hybrid DFT (HSE06) predicts that YZrAl$_6$ (P-6m2, No. 187) has a calculated E$_g$ of 0.00 eV.

DFT (PBEsol) predicts that BeZnS$_2$ (P3m1, No. 156) (remark: without LO-TO splitting) has a top zone-centre optical mode of 567 cm-1.

BEEF-vdW predicts that MgCd$_3$S$_3$Se (Cm, No. 8) has an average volume per atom of 26.6 Å³/atom.

r2SCAN+D3(BJ) predicts that ZrP2O6F2 (P-3m1) (+1% biaxial strain in the (0001) plane) (remark: doubtful) has an average volume per atom of 13.6 Å³/atom.

hybrid DFT (HSE06) gives Mg$_2$CdZn$_3$Se$_6$ (P3m1, No. 156) a D$_{calc}$ of 5.716 g/cc, an avg. NN distance r$_{NN}$ of 2.700 Å, an a of 3.843 Å, a length of lattice vector c of 18.87 Å and a mean bond length between the Se site and its 6 nearest neighbours of 2.720 Å.

vdW-DF gives ZnIn$_2$SnO$_6$ (R-3, No. 148) an electron effective mass of 0.19 m₀.

DFT (r2SCAN) gives ordered InAs$_{0.6}$Sb$_{0.4}$ (Imm2, No. 44) an E$_{form}$ of -0.32 eV per atom.

hybrid DFT (HSE06) gives LiIrS2 (R-3m) a wavenumber of the lowest-lying optical phonon at the Brillouin zone centre (negative if imaginary) of 35.67 cm-1.

HISS gives Li$_4$CuSi (P4/mmm, No. 123) an average volume per atom of 19.5 Å³/atom.

SevenNet-l3i5 (machine-learned potential) predicts that SrAg$_2$Zn$_2$ (I4/mmm, No. 139) (remark: doubtful: it relaxed to a cell whose proportions differ from the given one's by over 8%) has an average volume per atom of 22.1 Å³/atom.

DFT (PBEsol) gives Zr$_2$CoNi (P2$_1$/m, No. 11) (under 12 GPa pressure) a DOS near E$_F$ (about ±0.2 eV) of 0.759 states/eV per atom.

DFT (r2SCAN) gives AgCu$_2$PS$_4$ (Pmn2$_1$, No. 31) ([010] axis strained by +2.4%, remaining dimensions unchanged) (remark: without LO-TO splitting) a top zone-centre optical mode of 490 cm-1.